Task: estimate the PET-OMat-S (machine-learned potential) result for Ti4Mo5Al [P4/mmm, no. 123].
Answer: G_VRH 26.95 GPa, modulus of elasticity (Hill average) 76.65 GPa, c11 197.1 GPa, c12 128.3 GPa, c13 149.1 GPa and c33 247.1 GPa

Task: estimate the PET-OMat-S (machine-learned potential) result for U2NiHgSn2 [P-6m2].
Answer: G_VRH 30.29 GPa, modulus of elasticity (Hill average) 80.74 GPa, c11 122.4 GPa, c12 92.37 GPa, c13 52.95 GPa and c33 101.0 GPa

Q: What does PET-OMat-S (machine-learned potential) give for Hf8NiAu3 [P4/mmm, no. 123]?
A: The G_VRH is 51.01 GPa, the modulus of elasticity (Hill average) is 135.1 GPa, the c11 is 199.5 GPa, the c12 is 71.06 GPa, the c13 is 111.2 GPa and the c33 is 167.6 GPa.

Task: estimate the PET-OMat-S (machine-learned potential) result for GdRhP [I41md, no. 109].
Answer: G_VRH 37.85 GPa, modulus of elasticity (Hill average) 102.6 GPa, c11 147.1 GPa, c12 81.22 GPa, c13 112.4 GPa and c33 204.2 GPa

Task: estimate the PET-OMat-S (machine-learned potential) result for Ti2Al3Ru3 [R-3m, no. 166].
Answer: G_VRH 69.04 GPa, modulus of elasticity (Hill average) 180.0 GPa, c11 260.7 GPa, c12 91.22 GPa, c13 93.45 GPa and c33 298.3 GPa

Q: What does PET-OMat-S (machine-learned potential) give for InBiO4 [Cmcm, no. 63] (remark: doubtful: the cell is unstable against strain in DFT)?
A: The G_VRH is 21.11 GPa, the modulus of elasticity (Hill average) is 56.60 GPa, the VRH Poisson's ratio is 0.341, the longitudinal sound velocity vl (polycrystalline) is 3.625 km s⁻¹, the shear sound speed (polycrystalline) is 1.783 km s⁻¹ and the ΘD (elastic) is 235.8 K.

Task: estimate the SevenNet-0 (machine-learned potential) result for YSn2 [P6/mmm, no. 191] (remark: doubtful: it relaxed to a cell whose proportions differ from the given one's by over 8%).
Answer: G_VRH 10.66 GPa, modulus of elasticity (Hill average) 29.82 GPa, c11 82.47 GPa, c12 74.65 GPa, c13 18.65 GPa and c33 70.63 GPa

Q: What does PBEsol give for NaMgAsI6 [P312]?
A: The G_VRH is 7.05 GPa, the modulus of elasticity (Hill average) is 18.46 GPa, the c11 is 33.82 GPa, the c12 is 14.32 GPa and the c13 is 8.94 GPa.